First-principles data

At the r2SCAN+rVV10//rev-vdW-DF2 level, the reaction Ru(cyclo[CCHCHCHCH])(C2H5)(CO)2* → Ru(C2H5)(CO)2* + cyclo[CCHCHCHCH]* on Ru(10-11) (remark: the same calculation in rev-vdW-DF2 missed its lab check; a ligand is bound by another atom than usual; an adsorbate's ring lies on the surface, and has nearly left its metal) shows an activation energy from the adsorbed reactant of 0.95 eV.

At the r2SCAN+rVV10//rev-vdW-DF2 level, dissociation of adsorbed HCl into adsorbed Cl and H on Si-terminated IrSi(011) (lattice axes ordered b < a < c) precovered with 10.2 P per nm² (1.57 nm² surface supercell) (remark: the same calculation in rev-vdW-DF2 missed its lab check on clean surfaces' barriers; the surface itself rearranges) shows an activation energy from the adsorbed reactant of 0.61 eV, an E_TS − E(gas-phase reactant) of 0.32 eV and a transition-state energy relative to that on the clean surface, both referenced to the gas phase of 0.64 eV.

At the RPBE//rev-vdW-DF2 level, the reaction SiIOC(CH3)(CHC(CH3)(O))* → acac* + SiI* on Ni/Si-terminated NiSi(010) (axes b < a < c) (acac: acetylacetonate) shows an activation energy from the adsorbed reactant of 0.01 eV.

According to RPBE//rev-vdW-DF2, the elementary step IrO(CH2CHCHCH2)* + * → Ir(CH2CHCHCH2)* + O* on Ir(100) has an activation energy from the adsorbed reactant of 0.74 eV.

According to r2SCAN+rVV10//rev-vdW-DF2, the elementary step (CH3)2NNH2* + * → CH3N(CH2)NH2* + H* on Ni(111) (remark: the same calculation in rev-vdW-DF2 missed its lab check) has an activation energy from the adsorbed reactant of 0.90 eV and an E_TS − E(gas-phase reactant) of -0.74 eV.

According to rev-vdW-DF2, SiHI3_ads → SiHI2_ads + I_ads on silicon-terminated Mo5Si3(110) (remark: this method missed its lab check; it probably has a faster way to split; DFT didn't follow the whole path) has an activation energy from the adsorbed reactant of 0.17 eV and an E_TS − E(gas-phase reactant) of -0.71 eV.

According to r2SCAN+rVV10//rev-vdW-DF2, SiCl3(ads) → SiCl2(ads) + Cl(ads) on NiSi2(111) (Si termination, O precoverage 7.8 nm⁻²) (1.15 nm² surface supercell) (remark: the same calculation in rev-vdW-DF2 missed its lab check on clean surfaces' barriers; the surface itself rearranges; the layer rearranges into a lower form than its reference; the layer has a lower arrangement that the search missed; counts from the reactant's rearranged layer; the search may have missed a lower arrangement of the layer; may include a further rebuilding of the surface) has an activation energy from the adsorbed reactant of 0.21 eV.

According to rev-vdW-DF2, decomposition of surface-bound CN into carbon and N adatoms on Pt(111) (remark: this method missed its lab check; the saddle has no imaginary mode on a rigid slab; a much lower path may exist) has an activation energy from the adsorbed reactant of 1.56 eV.

According to RPBE//rev-vdW-DF2, the reaction SiClI3* → SiI3* + Cl* on Si-terminated hexagonal MoSi2(10-11) (remark: the surface itself rearranges; the reactant is unbound in this method, so this means little) has an activation energy from the adsorbed reactant of 1.06 eV.

At the r2SCAN+rVV10//rev-vdW-DF2 level, the reaction Al(CH3)2(Cp)* → Al(CH3)(Cp)* + CH3* on Al/Cu-terminated η2-CuAl(001) (axes b < c < a) (remark: the same calculation in rev-vdW-DF2 missed its lab check; the top lies below the separated reactants or products) shows an activation energy from the adsorbed reactant of 0.08 eV and an E_TS − E(gas-phase reactant) of -1.61 eV.

At the rev-vdW-DF2 level, the reaction cyclo[C(CHCH2)CCHCHCH]* → cyclo[C(CHCH2)CCCHCH]* + H* on Al-terminated NiAl(100) (remark: this method missed its lab check) shows an activation energy from the adsorbed reactant of 1.28 eV.

According to r2SCAN+rVV10//rev-vdW-DF2, the surface reaction SiH3Cl* → SiH3* + Cl* on silicon-terminated CoSi2(111) precovered with 3.4 acac/nm² (1.49 nm² cell, acac: acetylacetonate) (remark: the same calculation in rev-vdW-DF2 missed its lab check on clean surfaces' barriers; the layer has a lower arrangement that the search missed; the surface itself rearranges; the layer rearranges into a higher form than its reference, and a lower one may exist; only an estimate, as no saddle converged) has an activation energy from the adsorbed reactant of 0.75 eV and an E_TS − E(gas-phase reactant) of 0.50 eV.

According to r2SCAN+rVV10//rev-vdW-DF2, the reaction H2* → 2 H* on Si-terminated PtSi(011) (axes b < a < c) precovered with 15.8 Si per nm² (1.58 nm² surface supercell) (remark: the same calculation in rev-vdW-DF2 missed its lab check on clean surfaces' barriers; the search may have missed a lower arrangement of the layer) has an activation energy from the adsorbed reactant of 0.63 eV and an E_TS − E(gas-phase reactant) of 0.57 eV.

At the RPBE//rev-vdW-DF2 level, the reaction Al(N(CH3)2)(MeCp)* → Al(N(CH3)2)* + (MeCp)* on Al-terminated D023-ZrAl3(110) shows an activation energy from the adsorbed reactant of 0.57 eV.

At the RPBE//rev-vdW-DF2 level, the reaction SiHCl3* → SiCl3* + H* on Si-terminated C54-TiSi2(111) precovered with 5.9 I per nm² (1.36 nm² cell) (remark: the layer has a lower arrangement that the search missed; the barrier may be too high, as the path starts above the reactants' lowest state; the surface itself rearranges; the layer rearranges into a higher form than its reference, and a lower one may exist; the reactant is unbound in this method, so this means little) shows an activation energy from the adsorbed reactant of 2.58 eV.

According to r2SCAN+rVV10//rev-vdW-DF2, NH3(ads) → NH2(ads) + H(ads) on NbSi2(10-12) (Si termination, N precoverage 5.9 nm⁻²) (1.53 nm² surface supercell) (remark: the same calculation in rev-vdW-DF2 missed its lab check on clean surfaces' barriers; the surface itself rearranges; the layer rearranges into a lower form than its reference; an adsorbed state may be short-lived; the layer has a lower arrangement that the search missed; counts from the reactant's rearranged layer; the top may be too high, as its layer is in a higher form than the reactant's) has an activation energy from the adsorbed reactant of 1.07 eV.

At the optB88-vdW//rev-vdW-DF2 level, dissociation of adsorbed SiH3Cl into SiH2Cl* and H* on the Co/Si-terminated (100) surface of CoSi at an EtCp precoverage of 1.9 nm⁻² (1.56 nm² surface supercell) (remark: the same calculation in rev-vdW-DF2 missed its lab check on clean surfaces' barriers; it may split as it lands) shows an activation energy from the adsorbed reactant of 0.48 eV.

At the RPBE//rev-vdW-DF2 level, the reaction SiCl4* → SiCl3* + Cl* on Ni-terminated δ-Ni2Si(100) (axes b < a < c) precovered with 5.7 Cl per nm² (1.05 nm² surface supercell) (remark: DFT didn't follow the whole path; the reactant is unbound in this method, so this means little) shows an activation energy from the adsorbed reactant of 1.26 eV.

According to r2SCAN+rVV10//rev-vdW-DF2, CH3NCH2CH(CH3)O* dissociating to CH3CHCH2NCH3* + O* on Al/Cu-terminated θ-CuAl2(101) (remark: the same calculation in rev-vdW-DF2 missed its lab check) has an activation energy from the adsorbed reactant of 0.90 eV.

According to optB88-vdW//rev-vdW-DF2, H2O* → OH* + H* on Mo(110) precovered with 12.5 CO/nm² (1.12 nm² surface supercell) (remark: the same calculation in rev-vdW-DF2 missed its lab check on clean surfaces' barriers) has an activation energy from the adsorbed reactant of 0.71 eV, an E_a of the reverse step, with the products adsorbed apart as the reference of 1.58 eV and a transition-state energy relative to that on the clean surface, both referenced to the gas phase of 0.68 eV.

According to r2SCAN+rVV10//rev-vdW-DF2, adsorbed H2O → adsorbed OH + adsorbed H on Rh(111) bearing 2.5 Me-amd ligands per nm² (1.57 nm² cell, Me-amd: N,N'-dimethylacetamidinate) (remark: the same calculation in rev-vdW-DF2 missed its lab check on clean surfaces' barriers; the slab's lower magnetic state isn't used) has an activation energy from the adsorbed reactant of 0.81 eV and an E_a of the reverse step, with the products adsorbed apart as the reference of 0.97 eV.

According to r2SCAN+rVV10//rev-vdW-DF2, the reaction AlH(Cp)* → Al(Cp)* + H* on Al/Ru-terminated RuAl(110) (remark: the same calculation in rev-vdW-DF2 missed its lab check; an adsorbate's ring lies on the surface, and has nearly left its metal; the slab's lower magnetic state isn't used; the top lies below the separated reactants or products) has an activation energy from the adsorbed reactant of 0.03 eV.

According to r2SCAN+rVV10//rev-vdW-DF2, the reaction Sc(N(CH3)2)3* → Sc(CH3NCH2)(N(CH3)2)2* + H* on Al/Sc-terminated Al3Sc(111) precovered with 10.3 H per nm² (2.03 nm² surface supercell) (remark: the same calculation in rev-vdW-DF2 missed its lab check on clean surfaces' barriers; the surface itself rearranges) has an activation energy from the adsorbed reactant of 1.16 eV.

At the optB88-vdW//rev-vdW-DF2 level, the reaction AlCpCl2* → AlCl2* + (Cp)* on Al-terminated Ni2Al3(10-11) (remark: the same calculation in rev-vdW-DF2 missed its lab check) shows an activation energy from the adsorbed reactant of 0.30 eV and an E_TS − E(gas-phase reactant) of -2.29 eV.